Relaxed structures from a DFT study of SiH3CH3 adsorbed on Ru/Si-terminated CsCl-type RuSi(110) precovered with 2.1 tmm per nm²

They can include metastable forms and reference structures, such as a clean host or a free molecule. Learned potentials proposed many of the starting structures, and made any amorphous part.

A slab (C9H18Ru32Si33), relaxed in rev-vdW-DF2 with the first 32 atoms held:
92
Lattice="10.1525 0 0 -3.3842 9.5719 0 0 0 25" pbc="T T F"
Ru 0.846 1.196 6
Si 3.384 1.196 6
Ru 5.922 1.196 6
Si 8.46 1.196 6
Si 0 3.59 6
Ru 2.538 3.59 6
Si 5.076 3.59 6
Ru 7.614 3.59 6
Ru -0.846 5.982 6
Si 1.692 5.982 6
Ru 4.23 5.982 6
Si 6.768 5.982 6
Si -1.692 8.375 6
Ru 0.846 8.375 6
Si 3.384 8.375 6
Ru 5.922 8.375 6
Si 0 0 8.072
Ru 2.538 0 8.072
Si 5.076 0 8.072
Ru 7.614 0 8.072
Ru -0.846 2.393 8.072
Si 1.692 2.393 8.072
Ru 4.23 2.393 8.072
Si 6.768 2.393 8.072
Si -1.692 4.786 8.072
Ru 0.846 4.786 8.072
Si 3.384 4.786 8.072
Ru 5.922 4.786 8.072
Ru -2.538 7.179 8.072
Si 0 7.179 8.072
Ru 2.538 7.179 8.072
Si 5.076 7.179 8.072
Ru 0.876 1.159 10.081
Ru 5.875 1.218 10.094
Si 8.463 1.201 10.14
Ru 2.535 3.615 10.097
Ru 7.57 3.604 10.081
Ru -0.823 5.985 10.095
Ru 4.194 6.017 10.141
Ru 5.957 8.339 10.097
Ru 0.886 8.356 10.135
Si 3.408 8.408 10.149
Si 3.35 1.211 10.235
Si -0.016 3.565 10.181
Si 5.071 3.583 10.216
Si 1.681 5.964 10.154
Si 6.788 5.954 10.236
Si -1.7 8.371 10.212
Ru 7.634 0.031 12.084
Ru 9.286 2.357 12.086
Si -0.084 7.173 12.141
Si 5.046 7.234 12.147
Si 1.754 9.563 12.135
Ru 4.198 2.357 12.226
Si 3.401 4.711 12.172
Ru 5.88 4.805 12.221
Ru 7.595 7.134 12.225
Ru -0.809 9.535 12.222
Si 6.76 2.416 12.268
Ru 0.854 4.784 12.251
Ru 2.528 7.158 12.349
Si -3.358 9.567 12.269
Si 1.552 2.39 12.721
Si 8.504 4.641 12.719
H 0.734 4.658 13.944
H 2.673 7.59 13.951
Si 1.55 6.13 14.271
C 4.167 2.059 14.449
C 5.742 5.107 14.482
C 7.367 7.003 14.453
C -0.511 9.496 14.486
C 2.934 1.331 14.566
C 1.67 2.11 14.63
C 8.201 4.657 14.63
C 7.06 5.606 14.566
H 5.065 1.499 14.735
H 4.942 5.824 14.681
H 0.411 8.951 14.7
H 6.562 7.684 14.752
H 4.124 3.051 14.896
H 5.592 4.111 14.895
H 0.4 6.843 14.92
H -1.813 7.261 14.877
H -1.416 9.044 14.886
H 0.816 1.522 14.994
H 7.919 3.659 14.991
H 1.767 3.045 15.191
H -1.1 5.057 15.195
H 3.267 4.756 15.549
C 2.494 5.497 15.782
H 2.98 6.349 16.284
H 1.781 5.048 16.491

A slab (C9H18Ru32Si33), relaxed in rev-vdW-DF2 with the first 32 atoms held:
92
Lattice="10.1525 0 0 -3.3842 9.5719 0 0 0 25" pbc="T T F"
Ru 0.846 1.196 6
Si 3.384 1.196 6
Ru 5.922 1.196 6
Si 8.46 1.196 6
Si 0 3.59 6
Ru 2.538 3.59 6
Si 5.076 3.59 6
Ru 7.614 3.59 6
Ru -0.846 5.982 6
Si 1.692 5.982 6
Ru 4.23 5.982 6
Si 6.768 5.982 6
Si -1.692 8.375 6
Ru 0.846 8.375 6
Si 3.384 8.375 6
Ru 5.922 8.375 6
Si 0 0 8.072
Ru 2.538 0 8.072
Si 5.076 0 8.072
Ru 7.614 0 8.072
Ru -0.846 2.393 8.072
Si 1.692 2.393 8.072
Ru 4.23 2.393 8.072
Si 6.768 2.393 8.072
Si -1.692 4.786 8.072
Ru 0.846 4.786 8.072
Si 3.384 4.786 8.072
Ru 5.922 4.786 8.072
Ru -2.538 7.179 8.072
Si 0 7.179 8.072
Ru 2.538 7.179 8.072
Si 5.076 7.179 8.072
Ru 0.887 1.183 10.088
Ru 5.881 1.207 10.077
Si 8.456 1.199 10.143
Si -0.02 3.56 10.126
Ru 7.59 3.626 10.076
Ru 5.949 8.341 10.088
Si 3.406 8.404 10.125
Si 3.384 1.199 10.208
Ru 2.512 3.61 10.156
Si 5.096 3.576 10.222
Ru -0.821 5.965 10.151
Si 1.693 5.981 10.161
Ru 4.202 6 10.156
Si 6.766 5.982 10.208
Si -1.712 8.389 10.221
Ru 0.871 8.357 10.151
Ru -0.84 2.412 12.064
Si -0.028 7.199 12.127
Ru 4.215 9.559 12.064
Si 5.072 0.025 12.204
Si 1.704 2.374 12.214
Ru 4.249 2.394 12.218
Si 3.402 4.773 12.16
Ru 5.928 4.769 12.218
Si 8.435 4.781 12.204
Ru -2.536 7.186 12.223
Si 5.098 7.173 12.214
Ru -0.852 9.568 12.223
Ru 0.852 4.778 12.345
Ru 2.548 7.176 12.346
Si 10.075 0.056 12.502
Si 6.851 2.332 12.543
H 0.548 4.545 13.974
H 2.67 7.537 13.975
Si 1.513 6.108 14.274
C 10.016 0.097 14.49
C 6.894 2.302 14.532
C 4.416 2.507 14.47
C 5.88 4.572 14.47
C -2.496 7.397 14.473
C -2.319 8.819 14.543
C -1.037 9.458 14.473
C 5.694 3.153 14.563
H 2.356 0.912 14.847
H 4.404 1.482 14.845
H 3.551 3.091 14.793
H 6.844 4.923 14.845
H 5.043 5.196 14.793
H -1.649 6.796 14.817
H 6.692 7.048 14.846
H -0.189 8.859 14.817
H 0.003 1.114 14.877
H 6.75 1.288 14.922
H 7.804 2.774 14.92
H 0.41 6.888 14.926
H 5.72 9.199 14.877
H 3.299 4.856 15.594
C 2.416 5.469 15.802
H 1.713 4.87 16.403
H 2.731 6.331 16.411

A slab (C9H18Ru32Si33), relaxed in rev-vdW-DF2 with the first 32 atoms held:
92
Lattice="10.1525 0 0 -3.3842 9.5719 0 0 0 25" pbc="T T F"
Ru 0.846 1.196 6
Si 3.384 1.196 6
Ru 5.922 1.196 6
Si 8.46 1.196 6
Si 0 3.59 6
Ru 2.538 3.59 6
Si 5.076 3.59 6
Ru 7.614 3.59 6
Ru -0.846 5.982 6
Si 1.692 5.982 6
Ru 4.23 5.982 6
Si 6.768 5.982 6
Si -1.692 8.375 6
Ru 0.846 8.375 6
Si 3.384 8.375 6
Ru 5.922 8.375 6
Si 0 0 8.072
Ru 2.538 0 8.072
Si 5.076 0 8.072
Ru 7.614 0 8.072
Ru -0.846 2.393 8.072
Si 1.692 2.393 8.072
Ru 4.23 2.393 8.072
Si 6.768 2.393 8.072
Si -1.692 4.786 8.072
Ru 0.846 4.786 8.072
Si 3.384 4.786 8.072
Ru 5.922 4.786 8.072
Ru -2.538 7.179 8.072
Si 0 7.179 8.072
Ru 2.538 7.179 8.072
Si 5.076 7.179 8.072
Ru 0.799 1.248 10.127
Si 3.38 1.181 10.145
Ru 5.981 1.164 10.123
Ru 2.505 3.62 10.094
Ru 7.601 3.576 10.112
Ru -0.852 5.992 10.064
Ru 4.248 5.972 10.103
Ru 0.897 8.38 10.076
Ru 5.923 8.387 10.113
Si 8.47 1.219 10.154
Si 5.07 3.566 10.189
Si -0.012 3.652 10.221
Si 6.809 5.942 10.241
Si 1.66 6.024 10.237
Si -1.646 8.345 10.195
Si 3.379 8.375 10.165
Ru 4.185 2.316 12.09
Si 6.721 2.453 12.148
Si 3.404 4.705 12.131
Si 5.042 7.214 12.107
Si -3.31 9.535 12.139
Ru -0.831 9.567 12.1
Ru 0.896 4.869 12.24
Ru 7.534 7.137 12.235
Ru 2.627 7.211 12.223
Si 1.68 9.538 12.235
Ru 7.692 0.059 12.264
Si 1.71 2.402 12.305
Ru -0.844 2.459 12.299
Ru 5.854 4.78 12.261
Si -0.202 7.22 12.801
Si -1.525 4.825 12.863
H -0.567 2.593 13.942
H 4.325 9.29 13.93
Si 8.527 1.203 14.277
C 1.372 5.062 14.429
C 6.899 6.965 14.379
C 5.613 4.78 14.543
C 6.807 5.519 14.547
C 2.76 7.165 14.518
C 1.519 6.505 14.572
H 5.956 7.491 14.576
H 2.285 4.502 14.668
C 8.102 4.804 14.709
C 0.292 7.334 14.667
H 4.675 5.288 14.752
H 3.657 6.6 14.761
H 5.647 3.743 14.884
H 2.778 8.202 14.857
H 0.501 8.375 14.942
H 0.511 4.645 14.961
H -2.438 7.418 14.955
H 0.508 0.144 15.102
H 7.451 1.849 15.101
H 7.956 3.787 15.085
H -1.385 5.346 15.391
H -0.454 6.916 15.352
C 9.744 0.541 15.562
H -0.12 1.38 16.216
H 5.906 9.331 16.189

A slab (C9H18Ru32Si33), relaxed in rev-vdW-DF2 with the first 32 atoms held:
92
Lattice="10.1525 0 0 -3.3842 9.5719 0 0 0 25" pbc="T T F"
Ru 0.846 1.196 6
Si 3.384 1.196 6
Ru 5.922 1.196 6
Si 8.46 1.196 6
Si 0 3.59 6
Ru 2.538 3.59 6
Si 5.076 3.59 6
Ru 7.614 3.59 6
Ru -0.846 5.982 6
Si 1.692 5.982 6
Ru 4.23 5.982 6
Si 6.768 5.982 6
Si -1.692 8.375 6
Ru 0.846 8.375 6
Si 3.384 8.375 6
Ru 5.922 8.375 6
Si 0 0 8.072
Ru 2.538 0 8.072
Si 5.076 0 8.072
Ru 7.614 0 8.072
Ru -0.846 2.393 8.072
Si 1.692 2.393 8.072
Ru 4.23 2.393 8.072
Si 6.768 2.393 8.072
Si -1.692 4.786 8.072
Ru 0.846 4.786 8.072
Si 3.384 4.786 8.072
Ru 5.922 4.786 8.072
Ru -2.538 7.179 8.072
Si 0 7.179 8.072
Ru 2.538 7.179 8.072
Si 5.076 7.179 8.072
Ru 0.88 1.186 10.082
Ru 5.888 1.208 10.083
Ru 2.569 3.574 10.099
Ru 7.593 3.618 10.082
Ru -0.871 6.006 10.099
Ru 4.256 5.959 10.099
Ru 5.945 8.347 10.083
Ru 0.815 8.392 10.099
Si 3.384 1.197 10.213
Si 8.46 1.196 10.164
Si 0.002 3.592 10.16
Si 5.091 3.578 10.232
Si 1.693 5.984 10.171
Si 6.769 5.982 10.213
Si -1.708 8.386 10.232
Si 3.381 8.371 10.162
Ru -0.833 2.411 12.081
Ru 0.847 4.788 12.113
Ru 2.538 7.179 12.117
Ru 4.217 9.553 12.08
Si 5.073 0.002 12.232
Si 1.692 2.391 12.227
Ru 4.228 2.406 12.218
Si 3.346 4.816 12.2
Ru 5.913 4.779 12.216
Si 8.459 4.786 12.228
Ru -2.525 7.181 12.218
Si 0.041 7.153 12.2
Si 5.079 7.176 12.232
Ru -0.85 9.561 12.216
Si 10.07 0.058 12.539
Si 6.851 2.334 12.539
C 10.074 0.048 14.514
C 6.841 2.336 14.514
C 4.354 2.559 14.472
C 5.636 3.189 14.544
C 5.804 4.608 14.469
C -2.421 7.351 14.472
C -2.256 8.769 14.544
C -0.975 9.402 14.469
H 3.503 3.174 14.783
H 4.941 5.205 14.782
H -1.557 6.754 14.783
H -0.124 8.788 14.782
H 2.431 0.851 14.855
H 0.068 1.056 14.92
H 6.691 1.326 14.913
H 4.328 1.539 14.857
H 7.742 2.812 14.919
H 6.758 4.97 14.855
H 6.779 6.985 14.857
H 5.788 9.141 14.913
H 1.122 3.085 15.61
H -0.853 4.482 15.644
H 1.35 5.5 15.691
Si 0.539 4.342 16.173
C 0.517 4.265 18.051
H -0.083 3.413 18.402
H 1.534 4.153 18.451
H 0.084 5.182 18.475

A slab (C9H18Ru32Si33), relaxed in rev-vdW-DF2 with the first 32 atoms held:
92
Lattice="10.1525 0 0 -3.3842 9.5719 0 0 0 27.5" pbc="T T F"
Ru 0.846 1.196 6
Si 3.384 1.196 6
Ru 5.922 1.196 6
Si 8.46 1.196 6
Si 0 3.59 6
Ru 2.538 3.59 6
Si 5.076 3.59 6
Ru 7.614 3.59 6
Ru -0.846 5.982 6
Si 1.692 5.982 6
Ru 4.23 5.982 6
Si 6.768 5.982 6
Si -1.692 8.375 6
Ru 0.846 8.375 6
Si 3.384 8.375 6
Ru 5.922 8.375 6
Si 0 0 8.072
Ru 2.538 0 8.072
Si 5.076 0 8.072
Ru 7.614 0 8.072
Ru -0.846 2.393 8.072
Si 1.692 2.393 8.072
Ru 4.23 2.393 8.072
Si 6.768 2.393 8.072
Si -1.692 4.786 8.072
Ru 0.846 4.786 8.072
Si 3.384 4.786 8.072
Ru 5.922 4.786 8.072
Ru -2.538 7.179 8.072
Si 0 7.179 8.072
Ru 2.538 7.179 8.072
Si 5.076 7.179 8.072
Ru 0.847 1.198 10.075
Ru 5.959 1.183 10.09
Ru 2.536 3.586 10.073
Ru 7.576 3.599 10.091
Ru -0.872 6.012 10.091
Ru 4.228 5.978 10.12
Ru 0.868 8.341 10.091
Ru 5.924 8.379 10.122
Si 3.408 1.181 10.163
Si 8.466 1.218 10.175
Si -0.023 3.605 10.162
Si 5.07 3.57 10.171
Si 1.676 5.97 10.172
Si -1.673 8.389 10.174
Si 6.794 5.967 10.254
Si 3.36 8.395 10.255
Ru 2.539 0.02 12.103
Ru -0.829 2.398 12.104
Ru 4.215 2.393 12.103
Ru 0.848 4.771 12.101
Si 5.078 7.18 12.109
Si 0.007 0.01 12.242
Ru 7.627 0.01 12.235
Si 1.693 2.395 12.229
Si 6.769 2.394 12.201
Si 3.38 4.783 12.236
Ru 5.916 4.781 12.232
Ru -2.533 7.198 12.233
Si 0.002 7.183 12.199
Ru 2.538 7.167 12.233
Si 4.979 0.076 12.645
Si -1.594 4.72 12.632
C 6.01 4.996 14.469
C 7.454 7.056 14.479
C 2.714 7.312 14.477
C 4.165 9.368 14.48
C 5.061 0.013 14.623
C -1.657 4.784 14.614
C 7.297 5.632 14.581
C 2.877 8.738 14.583
H 5.168 5.622 14.777
H 3.589 6.731 14.78
H 6.578 7.638 14.782
H 5.008 8.74 14.78
H 7.61 0.807 14.894
H 5.958 3.987 14.89
H 1.786 6.915 14.899
H -1.768 7.455 14.892
H 5.216 1.015 15.04
H 8.342 3.783 15.032
H -0.76 5.269 15.015
H 0.784 9.1 15.034
H 3.41 3.498 15.143
H 1.908 3.952 15.974
C 2.867 3.424 16.099
H 2.644 2.361 16.273
H 4.118 5.602 17.301
Si 3.866 4.144 17.517
H 5.189 3.457 17.628
H 3.142 3.983 18.813

A slab (C9H18Ru32Si33), relaxed in rev-vdW-DF2 with the first 32 atoms held:
92
Lattice="10.1525 0 0 -3.3842 9.5719 0 0 0 27.5" pbc="T T F"
Ru 0.846 1.196 6
Si 3.384 1.196 6
Ru 5.922 1.196 6
Si 8.46 1.196 6
Si 0 3.59 6
Ru 2.538 3.59 6
Si 5.076 3.59 6
Ru 7.614 3.59 6
Ru -0.846 5.982 6
Si 1.692 5.982 6
Ru 4.23 5.982 6
Si 6.768 5.982 6
Si -1.692 8.375 6
Ru 0.846 8.375 6
Si 3.384 8.375 6
Ru 5.922 8.375 6
Si 0 0 8.072
Ru 2.538 0 8.072
Si 5.076 0 8.072
Ru 7.614 0 8.072
Ru -0.846 2.393 8.072
Si 1.692 2.393 8.072
Ru 4.23 2.393 8.072
Si 6.768 2.393 8.072
Si -1.692 4.786 8.072
Ru 0.846 4.786 8.072
Si 3.384 4.786 8.072
Ru 5.922 4.786 8.072
Ru -2.538 7.179 8.072
Si 0 7.179 8.072
Ru 2.538 7.179 8.072
Si 5.076 7.179 8.072
Ru 0.818 1.215 10.101
Ru 5.946 1.172 10.084
Ru 2.507 3.603 10.084
Ru 7.651 3.581 10.083
Ru -0.815 5.97 10.099
Ru 4.21 6.013 10.083
Ru 0.873 8.355 10.101
Ru 5.9 8.401 10.1
Si 3.38 1.19 10.164
Si 8.444 1.205 10.233
Si -0.001 3.588 10.213
Si 5.074 3.587 10.163
Si 1.706 5.97 10.233
Si 6.769 5.984 10.163
Si -1.694 8.372 10.173
Si 3.383 8.374 10.213
Ru 4.215 2.372 12.083
Ru 5.931 4.799 12.082
Ru 7.613 7.177 12.118
Ru -0.853 9.562 12.119
Ru 7.622 0 12.216
Si 1.686 2.389 12.227
Ru 9.302 2.379 12.217
Ru 0.843 4.794 12.216
Si 8.458 4.782 12.23
Si -0.04 7.202 12.205
Ru 2.528 7.169 12.217
Si 5.073 7.176 12.23
Si -3.349 9.541 12.205
Si 1.689 9.564 12.229
Si 6.684 2.445 12.535
Si 3.462 4.725 12.536
C 7.722 0.177 14.466
C 7.89 1.597 14.543
C 9.171 2.229 14.47
C 6.684 2.448 14.514
C 3.464 4.727 14.515
C 0.976 4.948 14.466
C 2.258 5.579 14.543
C 2.427 6.998 14.47
H -0.132 1.613 14.784
H 0.953 3.926 14.85
H 0.125 5.56 14.786
H 1.563 7.594 14.787
H 5.201 9.152 14.784
H 5.783 1.971 14.917
H -0.958 3.248 14.861
H 6.829 3.457 14.919
H 3.317 3.718 14.918
H 4.366 5.203 14.917
H 3.379 7.36 14.862
H 3.385 9.387 14.856
H 2.975 1.076 15.486
C 2.532 1.174 16.49
H 1.854 2.042 16.48
H 1.925 0.274 16.671
H 4.661 2.606 17.557
H 4.779 0.204 17.814
Si 3.851 1.376 17.815
H 3.235 1.493 19.169

A slab (C8H12Ru32Si32), relaxed in rev-vdW-DF2 with the first 32 atoms held:
84
Lattice="10.1525 0 0 -3.3842 9.5719 0 0 0 25" pbc="T T F"
Ru 0.846 1.196 6
Si 3.384 1.196 6
Ru 5.922 1.196 6
Si 8.46 1.196 6
Si 0 3.59 6
Ru 2.538 3.59 6
Si 5.076 3.59 6
Ru 7.614 3.59 6
Ru -0.846 5.982 6
Si 1.692 5.982 6
Ru 4.23 5.982 6
Si 6.768 5.982 6
Si -1.692 8.375 6
Ru 0.846 8.375 6
Si 3.384 8.375 6
Ru 5.922 8.375 6
Si 0 0 8.072
Ru 2.538 0 8.072
Si 5.076 0 8.072
Ru 7.614 0 8.072
Ru -0.846 2.393 8.072
Si 1.692 2.393 8.072
Ru 4.23 2.393 8.072
Si 6.768 2.393 8.072
Si -1.692 4.786 8.072
Ru 0.846 4.786 8.072
Si 3.384 4.786 8.072
Ru 5.922 4.786 8.072
Ru -2.538 7.179 8.072
Si 0 7.179 8.072
Ru 2.538 7.179 8.072
Si 5.076 7.179 8.072
Ru 0.88 1.186 10.082
Ru 5.888 1.207 10.081
Ru 2.569 3.574 10.099
Ru 7.593 3.618 10.081
Ru -0.871 6.006 10.099
Ru 4.255 5.959 10.099
Ru 5.944 8.347 10.082
Ru 0.816 8.391 10.099
Si 3.384 1.196 10.213
Si 8.46 1.196 10.165
Si 0.003 3.593 10.161
Si 5.093 3.578 10.231
Si 1.692 5.982 10.174
Si 6.769 5.982 10.213
Si -1.708 8.387 10.231
Si 3.381 8.371 10.161
Ru -0.833 2.413 12.08
Ru 0.846 4.786 12.117
Ru 2.539 7.179 12.117
Ru 4.216 9.553 12.08
Si 5.075 0.004 12.232
Si 1.694 2.389 12.231
Ru 4.233 2.405 12.215
Si 3.344 4.815 12.199
Ru 5.912 4.78 12.215
Si 8.457 4.786 12.232
Ru -2.527 7.185 12.216
Si 0.041 7.15 12.199
Si 5.08 7.178 12.231
Ru -0.848 9.56 12.216
Si 10.07 0.059 12.542
Si 6.852 2.334 12.545
C 10.082 0.05 14.515
C 6.838 2.344 14.519
C 4.35 2.566 14.467
C 5.631 3.197 14.543
C 5.8 4.616 14.468
C -2.418 7.351 14.468
C -2.249 8.769 14.542
C -0.968 9.4 14.468
H 3.498 3.18 14.778
H 4.937 5.214 14.778
H -1.555 6.753 14.781
H -0.117 8.786 14.781
H 2.44 0.848 14.855
H 0.079 1.058 14.92
H 6.687 1.337 14.925
H 4.327 1.546 14.854
H 7.737 2.822 14.925
H 6.753 4.978 14.855
H 6.781 6.989 14.855
H 5.797 9.146 14.92
